DFT results

binary-encounter-Bethe (BEB) theory on Hartree-Fock orbitals with an ωB97M-V threshold predicts that gaseous TaI5 (name: tantalum pentaiodide) (remark: not checked against measurements; its ionization threshold is unsure; Hartree-Fock's electronic state may differ from DFT's) has a ⟨σ$_{ion}$ v⟩ for Maxwellian electrons at kT_e = 2 eV of 1.7e-15 m³/s, a ⟨σ$_{ion}$ v⟩ for Maxwellian electrons at kT_e = 3 eV of 1.2e-14 m³/s, a ⟨σ$_{ion}$ v⟩ for Maxwellian electrons at kT_e = 5 eV of 6.3e-14 m³/s and a ⟨σ$_{ion}$ v⟩ for Maxwellian electrons at kT_e = 10 eV of 2.7e-13 m³/s. harmonic transition-state theory on optB88-vdW//rev-vdW-DF2 gives CHC* + CH* formation from CHCHC* on the (210) plane of TiSi with a terminating Si layer (unit cell edges b < c < a) (remark: the same calculation in rev-vdW-DF2 missed its lab check on barriers) a log10 of the forward rate constant in s⁻¹ at 200 °C of -0.8, a log10 of the forward rate constant in s⁻¹ at 300 °C of 1.7, a log10 of the forward rate constant in s⁻¹ at 400 °C of 3.4 and a log10 of the reverse rate constant in s⁻¹ at 300 °C, per site at unit coverages of 6.0. r²SCAN predicts that a Si interstitial in beta-Si$_{3}$N$_{4}$ (spin-polarized, total moment 1 μB at charge state -3 and 0 μB at charge state -4, not the lowest-energy structure but a metastable one at charge state -4) (remark: an unsure charge correction; such energies were too low in their lab check) has a vertical photoionization energy for electron emission from charge state -4 of 0.66 eV and a vertical PL energy, valence band hole captured by the defect at q = -4 of 4.33 eV. harmonic transition-state theory on optB88-vdW//rev-vdW-DF2 predicts that the reaction N$_{2}$H$_{4}$* + O* → NH$_{2}$NH* + OH* on the Mo(110) surface (remark: the same calculation in rev-vdW-DF2 missed its lab check on barriers; the barrier may be too low, as DFT didn't follow the whole path) has a log10 of the forward rate constant in s⁻¹ at 200 °C, per site at unit coverages of 6.5, a log10 of the forward rate constant in s⁻¹ at 300 °C, per site at unit coverages of 7.6, a log10 of the forward rate constant in s⁻¹ at 400 °C, per site at unit coverages of 8.4 and a log10 of the reverse rate constant in s⁻¹ at 300 °C, per site at unit coverages of 6.5. transition-state theory on RPBE//r2SCAN+rVV10 gives the etch step (*O)2Si(CH3)2 + HF(g) → (*O)2SiF(CH3) + CH4(g) (HF replacing CH3) on amorphous SiO2 with 4.1 Si-CH3 per nm² (at the Si that starts bonded to O at 1.64, O at 1.65, C at 1.84 and C at 1.85 Å, whose 1.84 Å bond breaks, 1.45 nm² cell) (remark: r2SCAN+rVV10 missed its lab check on barriers; may include the release of crowding strain; one patch of a glass that a learned potential made; one site of one small amorphous model) a log10 of the forward rate per vacant site (s⁻¹) from the gas at a reactant partial pressure of 1 Torr and 25 °C of -28.0, a log10 of the forward rate per vacant site (s⁻¹) from the gas at a reactant partial pressure of 1 Torr and 250 °C of -14.9, a log10 of the forward rate per vacant site (s⁻¹) from the gas at a reactant partial pressure of 1 Torr and 600 °C of -7.9 and a log10 of the rate constant in s⁻¹ for reaction from the adsorbed state at 25 °C of -21.0. PBE0-D3(BJ) gives the gas-phase reaction Si(NMe2)4 + HF → SiF(NMe2)3 + HNMe2 a magnitude of the imaginary vibrational frequency at the first-order saddle point of 224 cm-1, a transition-state F-H bond length (bond being broken) of 1.402 Å, a transition-state Si-N bond length (bond being broken) of 1.915 Å, a r‡(N···H), forming of 1.080 Å and a r‡(Si···F), forming of 2.260 Å. RPBE on r2SCAN geometries predicts that Cu in an interstitial position in Mo$_{2}$C in Pbcn, orthorhombic (remark: not checked against measurements) has a solution energy of Cu relative to bulk Cu of 3.94 eV. r2SCAN+rVV10 predicts that the reaction Hf(NO3)4 → HfN4O12* (with its ring open) at a full inhibitor layer of aniline (bound by aniline → C6H6N* + ½ H2; 5.4 per nm²), less one molecule per cell, on clean copper (111) surface (A = 1.48 nm² per cell) (remark: not checked against measurements; from a constrained structure, not a true saddle; the top may be a constrained point on the way into the layer) has a transition-state energy referenced to the reactants at infinite separation of 0.95 eV. r2SCAN on r2SCAN+rVV10 geometries predicts that an N atom (bonded to H and 2 Si, and to Hf of the surface) of intact adsorbed SiMe3(NHSiMe3) on bare monoclinic HfO2(-111) (coverage 0.76 per nm²) (remark: at best metastable, as a reacted form is lower) has an atoms-in-molecules (AIM) charge on N in the ground state of -1.97 e, a q$_{Bader}$(N) with the core hole (hole charge included) of -1.58 e and a change in adsorbate Bader electron population from the ground state to the core-hole state (overestimates electron transfer) of 0.16. r²SCAN predicts that a free-standing 1.18 nm thick (111) film of Al3Sc in Pm-3m (5 atomic layers, with 3.5 O atoms/nm² adsorbed in an ordered layer on the top face, 300 K, current along [1-21]) (remark: not checked against measurements) has a width-normalised Sharvin conductance G$_{Sh}$/W of 4.68 G₀/nm, an area-normalized ballistic conductance of 0.307 ×10¹⁵ S/m², a ballistic conductance per unit area normalised by its bulk value of 0.546, a bulk-normalized conductivity (CRTA, same τ as bulk) of 0.257 and a G$_{bal}$/G$_{bal}$,clean along the same crystal direction of 0.905. scalar-relativistic CCSD(T) predicts that an isolated pair of neutral Cl and Nb atoms (lowest electronic state found, relative to the separate atoms) (remark: not checked against measurements) has a V(r = 0.35 Å) of 3490.9 eV, a V(r = 0.4 Å) of 2479.7 eV, a V(r = 0.45 Å) of 1761.8 eV, a V(r = 0.5 Å) of 1286.3 eV, a V(r = 0.6 Å) of 744.2 eV and a V(r = 0.7 Å) of 461.8 eV. RPBE on r2SCAN+rVV10 geometries predicts that Cu single atom on pristine GaS monolayer, free-standing (remark: not checked against measurements; may not be converged) has an activation energy for penetration of the sheet from the site where it lands of 0.73 eV and a barrier to cross the sheet from its most stable binding site of 0.82 eV. B2GP-PLYP-D3(BJ)//ωB97X-D3(BJ) predicts that gaseous MoOCl(OtBu) (name: (tert-butoxo)chlorooxomolybdenum) (remark: the singlet is spin-contaminated, so the true gap may differ much) has a ΔE(triplet → singlet) excluding zero-point energy of 0.19 eV. scalar-relativistic CCSD(T) gives the isolated neutral In–Xe diatomic system (ΔE = E$_{pair}$ − ΣE_atom, lowest electronic state identified) (remark: not checked against measurements) a V(r = 0.45 Å) of 4882.2 eV, a V(r = 0.5 Å) of 3619.1 eV, a V(r = 0.7 Å) of 1208.9 eV, a V(r = 0.9 Å) of 490.3 eV, a V(r = 1 Å) of 313.4 eV and a V(r = 1.1 Å) of 203.2 eV. r²SCAN gives LiRh$_{3}$ in Imm2, orthorhombic (cell edges ordered a < c < b) a cell length a of 2.654 Å, a b-axis length of 8.578 Å and a unit cell dimension c of 4.650 Å. PBE0-D3(BJ)/SMD//B3LYP-D4 predicts that hydrolysis of Si(OSiH$_{3}$)$_{2}$(OCH$_{3}$)–OSiH$_{3}$ (a cluster mimicking SiO$_{2}$) at the Si–O bond promoted by H$_{3}$PO$_{4}$(aq) (3 extra explicit H2O, [etchant] = 1 M, associative pathway) (remark: this method missed its lab check) has a free energy of activation ΔG$_{act}$ (25 °C, max. rise from reactants or any prior minimum) of 100.8 kJ mol⁻¹ and a common logarithm of the transition-state theory (TST) rate per bond per second in 1 molar etchant at 25 °C of -4.9.